DFT results

RbTiSe₂ [C2/c, monoclinic]; r2SCAN+rVV10; bulk modulus 19 GPa
YMg₁₀Ag₂ [Fmmm, orthorhombic]; RPBE; adsorption energy of H by RPBE -0.203 eV; adsorption energy of CO by RPBE -0.90 eV; adsorption energy of H less that of CO by RPBE 0.70 eV
Bi3W2SbO12 [P1]; r2SCAN+U; volume 14 Å³/atom
AgGa₁₅Ge₄Sb₈Te₄ [Cm, monoclinic]; HSE; computed band gap 0.0 eV
chalcopyrite AgAlS₂; the study of doping limits (r2SCAN, against HSE06's band edges); n-type doping limit below the conduction-band bottom 1.14 eV; p-type doping limit above the valence-band top -0.04 eV; higher doping limit 1.14 eV
B₄C [Cm, monoclinic], substitutional titanium on the boron site; r2SCAN, against HSE06's band edges; defect's donor level, below the conduction-band bottom 1.29 eV; defect's acceptor level, above the valence-band top 2.73 eV; defect's deepest level, from the nearer band edge 1.29 eV
BaCrReO₆ [P312, trigonal]; r2SCAN+U; shear modulus 38 GPa; Young's modulus 101 GPa
HfZr₄N₄ [I4/m, tetragonal]; r²SCAN; shear modulus 123 GPa; Young's modulus 311 GPa
Mg31Ru32GeP32 [Cm]; r²SCAN; computed band gap 0.0 eV
Li₃Pb [Fm3̄m, cubic], (331) surface plane; r²SCAN (remark: perhaps lowered by a distortion); surface energy 0.6 J/m2
In₃AlO₆ [Ia3̄, cubic]; r²SCAN; formation energy -2.1 eV/atom
MgHg₂CdTe₄ [I4̄2m, tetragonal], (001) surface plane; HSE06, as a correction to r2SCAN+rVV10; ionisation energy by HSE06 5.53 eV; electron affinity by HSE06 4.42 eV